{"formula": "trigonal Co2Ag", "sg": "No. 164", "case": "(10-11) face, d_slab = 6.7 Å", "xc": "DFT (PBEsol)", "net magnetic moment μ [μ_B/atom]": 1.13}
{"formula": "VSn2O6", "sg": "C2/m", "xc": "GAM", "net magnetic moment μ [μ_B/atom]": 0.11}
{"formula": "Mn2TiS4", "sg": "C2/m", "case": "(010) surface, 8.2 Å film", "xc": "BEEF-vdW", "net magnetic moment μ [μ_B/atom]": 1.04}
{"formula": "Fe2Pd8Au", "case": "(001) film, about 12 Å thick (on the ordered crystal's own axes), with Ni for the outermost Pd", "xc": "HSE06 hybrid DFT", "remark": "doubtful: the cells may be in different spin or electronic states, so their differences needn't come from the stated change", "net magnetic moment μ [μ_B/atom]": 0.89}
{"formula": "orthorhombic trimanganese silicide", "sg": "No. 59", "xc": "HISS", "net magnetic moment μ [μ_B/atom]": 1.76}
{"formula": "trigonal CsInVCl6", "sg": "No. 149", "xc": "HSE06 hybrid DFT", "remark": "not the ground state", "net magnetic moment μ [μ_B/atom]": 0.33}
{"formula": "FeN2", "sg": "Pnnm", "case": "(010) surface, 4.6 Å film", "xc": "DFT (PBEsol)", "net magnetic moment μ [μ_B/atom]": 0.35}
{"formula": "monoclinic GdRuO4", "sg": "No. 14", "xc": "PBEsol+SOC", "remark": "not the ground state", "net magnetic moment μ [μ_B/atom]": 1.15}
{"formula": "tetragonal TiMnAl2", "sg": "No. 123", "xc": "PBEsol+SOC", "net magnetic moment μ [μ_B/atom]": 0.64}
{"formula": "tetragonal Zr4FeCu3", "sg": "No. 123", "case": "(110) face, d_slab = 6.8 Å", "xc": "DFT (PBEsol)", "net magnetic moment μ [μ_B/atom]": 0.00}
{"formula": "tetragonal MnCoFe3Ni3", "sg": "No. 107", "xc": "HSE03", "net magnetic moment μ [μ_B/atom]": 2.14}
{"formula": "cubic TiW2Mn", "sg": "No. 216", "case": "(110) face, d_slab = 6.5 Å", "xc": "rMS-RPBEl", "net magnetic moment μ [μ_B/atom]": 0.36}
{"formula": "tetragonal Cs2RuCl4Br2", "sg": "No. 139", "xc": "DFT (PBEsol)", "net magnetic moment μ [μ_B/atom]": 0.22}
{"formula": "monoclinic TiVPtSe6", "sg": "No. 8", "case": "nanosheet, 1L", "xc": "HSE06+D3(BJ)", "remark": "doubtful: the run may have ended in a false, metastable or unconverged electronic or spin state", "net magnetic moment μ [μ_B/atom]": 0.13}
{"formula": "cubic NaMoF6", "sg": "No. 225", "case": "(001) face, d_slab = 4.2 Å", "xc": "DFT (PBEsol)", "net magnetic moment μ [μ_B/atom]": 0.12}
{"formula": "Mn3Ir", "sg": "Pm-3m", "case": "(111) surface, 4.1 Å film", "xc": "r2SCAN meta-GGA", "net magnetic moment μ [μ_B/atom]": 3.47}
{"formula": "EuCo2Si2", "sg": "I4/mmm", "xc": "optB86b-vdW+U", "net magnetic moment μ [μ_B/atom]": 1.41}
{"formula": "trigonal CoAl3", "sg": "No. 164", "case": "(11-20) face, d_slab = 8.4 Å", "xc": "r2SCAN meta-GGA", "net magnetic moment μ [μ_B/atom]": 0.24}
{"formula": "MnBiO4", "case": "slab cut parallel to the (110) plane, ≈8-Å-thick layer with the outermost O substituted by S, indices in the ordered crystal's lattice basis", "xc": "DFT-LDA", "net magnetic moment μ [μ_B/atom]": 0.33}
{"formula": "monoclinic BaCoTaO5", "sg": "No. 15", "case": "(110) face, d_slab = 10.6 Å", "xc": "HSE03", "net magnetic moment μ [μ_B/atom]": 0.50}
{"formula": "trigonal PtCoGe", "sg": "No. 156", "case": "(11-20) face, d_slab = 6.1 Å", "xc": "BEEF-vdW", "net magnetic moment μ [μ_B/atom]": 0.48}
{"formula": "monoclinic FeCo2", "sg": "No. 12", "xc": "HSEsol", "net magnetic moment μ [μ_B/atom]": 2.28}
{"formula": "tetragonal Mn3B2", "sg": "No. 127", "case": "(101) face, d_slab = 7.7 Å", "xc": "r2SCAN meta-GGA", "net magnetic moment μ [μ_B/atom]": 1.20}
{"formula": "orthorhombic MnFe2", "sg": "No. 69", "xc": "WC", "net magnetic moment μ [μ_B/atom]": 1.62}
{"formula": "SrPuO4", "sg": "R-3m", "case": "(11-20) surface, 5.8 Å film", "xc": "LDA+U", "net magnetic moment μ [μ_B/atom]": 0.38}
{"formula": "cubic TiMnFeCo", "sg": "No. 216", "case": "(110) face, d_slab = 4.0 Å", "xc": "vdW-DF-C09", "remark": "doubtful", "net magnetic moment μ [μ_B/atom]": 1.38}
{"formula": "hexagonal U2Co3Si", "sg": "No. 194", "case": "(10-10) face, d_slab = 8.7 Å", "xc": "DFT (PBEsol)", "net magnetic moment μ [μ_B/atom]": 0.21}
{"formula": "rhombohedral holmium oxide fluoride", "case": "(0001) face, d_slab = 6.3 Å", "xc": "TASK", "net magnetic moment μ [μ_B/atom]": 1.33}
{"formula": "FeCo4Ni", "sg": "P3m1", "case": "(11-20) surface, 6.1 Å film", "xc": "HSE12", "remark": "doubtful: the cells may differ in a second way, such as a distortion that only some of them made, so their differences needn't come from the stated change", "net magnetic moment μ [μ_B/atom]": 2.04}
{"formula": "orthorhombic CoIr2Ni3GeSi5", "sg": "No. 25", "xc": "DFT (PBEsol)", "net magnetic moment μ [μ_B/atom]": 0.04}
{"formula": "tetragonal CoPt8", "sg": "No. 139", "xc": "OFR2", "net magnetic moment μ [μ_B/atom]": 0.39}
{"formula": "trigonal Sn2NiF6", "sg": "No. 147", "case": "(10-10) face, d_slab = 15.2 Å", "xc": "DFT (PBEsol)", "net magnetic moment μ [μ_B/atom]": 0.22}